Computed values

B3LYP-D4/C-PCM with 12 explicit outer waters gives the aqueous species Fe(H3SiO4)2(H2O)4⁺ (octahedral, sextet, ligand bound by 2 O, protonated at O ×6; ligand, in any protonation state: silicate) a mean bond length from Fe to the ligand's O of 1.897 Å, a mean bond length from Fe to water of 2.144 Å, a number of hydrogen bonds donated to the outer waters of 10 and a number of hydrogen bonds accepted from the outer waters of 5. B3LYP-D4/C-PCM with 12 explicit outer waters predicts that aqueous [Fe(H3SiO4)(OH)(H2O)4]⁺ (octahedral, sextet, ligand bound by 1 O, protonated at O ×3; ligand, in any protonation state: silicate) has a mean bond length from Fe to the ligand's O of 1.874 Å, a mean bond length from Fe to hydroxide of 1.922 Å, a mean bond length from Fe to water of 2.154 Å, a number of hydrogen bonds donated to the outer waters of 9 and a number of hydrogen bonds accepted from the outer waters of 6.